Computed values

| formula | space group | method | density of states effective mass for electrons [m_0] | effective density of states at the conduction band edge at 300 K [per cm³] | energy separation to the next conduction band [eV] | effective hole mass [m_0] | effective hole mass for density of states calculations [m_0] | valence band effective density of states Nv at 300 K [per cm³] |
|---|---|---|---|---|---|---|---|---|
| monoclinic BKO8P2Zn | #15 | r²SCAN | 0.60 | 1.2e+19 | 1.27 | 8.4 | 8.4 | 6.1e+20 |
| trigonal Al3Cl12Ho | #151 | r2SCAN+rVV10 | 12 | 1.1e+21 | 0.00 | 37 | 14 | 1.3e+21 |